Computed values

| compound | symmetry | system | functional | result |
|---|---|---|---|---|
| TaNbWMo | I4/mmm | -0.5% biaxial strain in the (001) plane | hybrid DFT (HSE06) | D(E) averaged from about 0.2 eV below to about 0.2 eV above EF 0.579 states/eV per atom; energy difference ΔE with respect to the unstrained lattice 0.834 meV atom⁻¹; avg. in-plane stress (+ = tension) -2.012 GPa |
| FePtCoNi5 | P4/mmm | - | DFT (r2SCAN) | D(E) averaged from about 0.2 eV below to about 0.2 eV above EF 0.887 states/eV per atom; spin polarization ratio near the Fermi energy -67.39 %; largest on-site spin moment 3.159 μB |
| L12 TiIr3 | Pm-3m | +1% biaxial strain in the (111) plane | optB88-vdW | D(E) averaged from about 0.2 eV below to about 0.2 eV above EF 0.707 states/eV per atom; mean Fermi velocity ⟨vF⟩ 4.722 10⁵ m/s |
| A15 niobium stannide | No. 223 | -2% axial strain in the [111] direction | v2-sregTM | D(E) averaged from about 0.2 eV below to about 0.2 eV above EF 1.346 states/eV per atom |
| AlRhPdZn | F-43m | - | optB88-vdW | D(E) averaged from about 0.2 eV below to about 0.2 eV above EF 0.454 states/eV per atom; mean Fermi velocity ⟨vF⟩ 5.290 10⁵ m/s |
| orthorhombic Ta2CuRuNi2Ga2 | No. 21 | - | hybrid DFT (HSE06) | D(E) averaged from about 0.2 eV below to about 0.2 eV above EF 0.285 states/eV per atom; arithmetic mean of the Voigt and Reuss shear moduli 65.55 GPa; Hill-averaged Young's modulus 177.8 GPa; polycrystalline Poisson's ratio ν (Hill average) 0.356; polycrystalline longitudinal sound velocity 4.979 km/s; vt (polycrystal) 2.353 km/s |
| tetragonal Sc3Co2Ga | No. 123 | - | PBEsol+SOC | D(E) averaged from about 0.2 eV below to about 0.2 eV above EF 0.517 states/eV per atom; largest on-site spin moment 0.512 μB; magnitude of the largest atomic orbital magnetic moment 0.027 μB |
| Pd2Tl3 | P-3m1 | -2.4% biaxial strain in the (10-10) plane, other dimensions held | DFT (PBEsol) | D(E) averaged from about 0.2 eV below to about 0.2 eV above EF 0.267 states/eV per atom; energy difference ΔE with respect to the unstrained lattice 16.69 meV atom⁻¹; avg. in-plane stress (+ = tension) -5.568 GPa |
| monoclinic Ru4CN2O | No. 10 | - | DFT (PBEsol) | D(E) averaged from about 0.2 eV below to about 0.2 eV above EF 0.889 states/eV per atom |
| 1T-niobium ditelluride | - | - | optB86b-vdW | D(E) averaged from about 0.2 eV below to about 0.2 eV above EF 0.693 states/eV per atom; mean Fermi velocity ⟨vF⟩ 4.265 10⁵ m/s |
| trigonal Cu2Al | No. 164 | - | DFT (PBEsol) | D(E) averaged from about 0.2 eV below to about 0.2 eV above EF 0.223 states/eV per atom |
| rhombohedral SnSiC3 | No. 166 | - | hybrid DFT (HSE06) | D(E) averaged from about 0.2 eV below to about 0.2 eV above EF 0.087 states/eV per atom |
| cubic LiZrCu4 | No. 216 | - | DFT (r2SCAN) | D(E) averaged from about 0.2 eV below to about 0.2 eV above EF 0.553 states/eV per atom |
| hexagonal SrAuSb | No. 187 | +0.8% axial strain in the [11-20] direction | DFT (r2SCAN) | D(E) averaged from about 0.2 eV below to about 0.2 eV above EF 0.128 states/eV per atom; energy difference ΔE with respect to the unstrained lattice 0.546 meV atom⁻¹; uniaxial stress (+ tensile, − compressive) 0.804 GPa |
| hexagonal HfGe | No. 194 | starting prototype: NiAs | AM05 | D(E) averaged from about 0.2 eV below to about 0.2 eV above EF 0.374 states/eV per atom; mean Fermi velocity ⟨vF⟩ 4.436 10⁵ m/s; energy relative to the Fm-3m phase 125.3 meV atom⁻¹ |
| tetragonal Mg3Sc4Cu | No. 123 | - | DFT (PBEsol) | D(E) averaged from about 0.2 eV below to about 0.2 eV above EF 1.102 states/eV per atom |
| trigonal Au2CuAl3 | No. 164 | - | hybrid DFT (HSE06) | D(E) averaged from about 0.2 eV below to about 0.2 eV above EF 0.216 states/eV per atom |
| hexagonal ZnAl2B6 | No. 191 | - | hybrid DFT (HSE06) | D(E) averaged from about 0.2 eV below to about 0.2 eV above EF 0.081 states/eV per atom |
| rhombohedral PdPt2Te3Se3 | No. 146 | - | r2SCAN+rVV10+SOC | D(E) averaged from about 0.2 eV below to about 0.2 eV above EF 0.373 states/eV per atom |
| orthorhombic ruthenium diboride | - | biaxially strained by +0.5% in the (100) plane | DFT (PBEsol) | D(E) averaged from about 0.2 eV below to about 0.2 eV above EF 0.210 states/eV per atom; energy difference ΔE with respect to the unstrained lattice 0.906 meV atom⁻¹; avg. in-plane stress (+ = tension) 3.383 GPa |
| trigonal TaTi2SiC4 | No. 156 | -2.4% axial strain along [0001] at fixed cross-section | HSEsol | D(E) averaged from about 0.2 eV below to about 0.2 eV above EF 0.190 states/eV per atom; energy difference ΔE with respect to the unstrained lattice 6.995 meV atom⁻¹; uniaxial stress (+ tensile, − compressive) -7.540 GPa |
| cubic AgCu | No. 221 | lattice parameters set to PdCu values | DFT (r2SCAN) | D(E) averaged from about 0.2 eV below to about 0.2 eV above EF 0.259 states/eV per atom; mean Fermi velocity ⟨vF⟩ 13.61 10⁵ m/s |
| Ba2Zn2SnAs | P-6m2 | - | TPSS | D(E) averaged from about 0.2 eV below to about 0.2 eV above EF 0.756 states/eV per atom |
| tetragonal ZrNbGe2Sb2 | No. 99 | - | r2SCAN+SOC | D(E) averaged from about 0.2 eV below to about 0.2 eV above EF 0.277 states/eV per atom |